First-principles data

PET-OMat-S (machine-learned potential) run on tetragonal Co2 Hf1 Si2 (space group I4/mmm), +2% biaxial strain in the (110) plane finished: volume = 13.7 Å3/atom
HISS run on rhombohedral S3 Se3 Sn2 Ti1 (space group R3) finished: computed direct band gap = 1.536 eV